First-principles data

Formula, Symmetry, Case, Functional, Remark, Result
Mg3Ir, P63cm, DFT-r2SCAN optimised crystal structure, r²SCAN with spin–orbit coupling + Boltzmann transport with a constant mean free path, the same calculation in r2SCAN missed its lab check; the mean Hall coefficient's sign depends on the scattering that is assumed, Hall carrier density at 295 K from the absolute value of the average Hall coefficient 20.4 ×10²² cm⁻³; μH/λ at 295 K (mean free path λ in nm) 0.168 cm²/Vs
single Cr atom on unsupported 1H-phase MoTe2 monolayer with one substitutional O at an upper-face Te site, -, adsorption site on approach from below, r²SCAN+rVV10, this method missed its lab check, height above the mid-plane of the sheet -3.54 Å
polar orthorhombic (Pca21) ZrO2 with Ge on 6.25% of the cation sites, -, "(111) film at +1% biaxial strain, one quasi-random Zr30Ge2O64 cell, uniform polarization reversal through the tetragonal structure", r²SCAN+rVV10, this method missed its lab check; real films switch at far lower fields, "intrinsic coercive field from the maximum slope of the switching path, forward 9.0 MV/cm; theoretical intrinsic coercivity from the steepest slope of the polarization-reversal path, backward 6.5 MV/cm"
gaseous Fe(OH), -, name: hydroxoiron, ωB97M-V without VV10//ωB97X-D3(BJ), a ground state's spin is unsure, permanent dipole moment 1.12 D
a-InGaZnO (In:Ga:Zn = 2:1:1), -, "O atom (neighbours Zn at 1.96 Å (which has 4 O), In at 2.09 Å (6 O), In at 2.10 Å (6 O)), pristine, quenched model 2, 1 eV broadening, energies calibrated against the measured ZnO peak", LAK with a full core hole on r²SCAN geometries, not checked against measurements; a learned potential made the glass, "O K-edge absorption intensity at the top of peak 1 of 3 (as a cross section) 0.99 Mb; X-ray absorption cross-section σ at the 2nd of 3 O K-edge peaks 0.95 Mb; O K-edge XAS peak height (absolute cross section, 3rd of 3 peaks) 0.35 Mb"
silicon carbodiimide nitride, Aea2, B(i), DFT (r2SCAN), -, "net atomic charge of B from Bader analysis, defect charge state +3 2.29 e; net atomic charge of B from Bader analysis, defect charge state +1 2.19 e; net atomic charge of B from Bader analysis, defect charge state 0 2.21 e; net atomic charge of B from Bader analysis, defect charge state -1 2.10 e; net atomic charge of B from Bader analysis, defect charge state -2 2.01 e; net atomic charge of B from Bader analysis, defect charge state -3 1.84 e"
reaction Al(N(CH3)2)(C2H5)* → Al(N(CH3)2)* + C2H5* on Al-terminated γ-TiAl(110), -, -, optB88-vdW//rev-vdW-DF2, this method puts whole depositions too far uphill, energy of reaction with all species adsorbed separately 0.82 eV
substitutional N on the O site in amorphous In-Ga-O (In:Ga = 1:2), -, "on a host O site, original nearest neighbours Ga (1.94 Å), Ga (1.97 Å) and In (2.19 Å)", hybrid DFT (HSE06), "a learned potential made the glass; not checked against measurements, and a related check on crystals missed; the RPA puts such levels lower in energy; one site in one model", (+1/-1) transition level below the conduction band 0.98 eV